Calculations on the recoil ejection of HfBr2 from the surface of originally bare monoclinic HfO2(-111) on which O has been replaced by 2 Br at 3.1 per nm² (outward-normal kick to the whole HfBr2 group incl. shared ligands, 4 Hf-O and 3 Br-Hf bonds to the surface, Hf 2.50 Å below the highest atom, 1.31 nm² cell, 0 K, one trajectory, 30.62 eV recoil, departing fragment = kicked atoms plus ligands that stayed on them, minus any that broke away) with r2SCAN molecular dynamics yield a kinetic energy associated with the fragment's normal velocity at 114 fs of 6.82 eV, a kinetic energy associated with the fragment's normal velocity at 137.74 fs of 6.23 eV, a kinetic energy associated with the fragment's normal velocity at 168.04 fs of 4.77 eV, a kinetic energy associated with the fragment's normal velocity at 197.65 fs of 3.61 eV, a kinetic energy associated with the fragment's normal velocity at 233.07 fs of 3.09 eV and a kinetic energy associated with the fragment's normal velocity at 271.27 fs of 2.70 eV.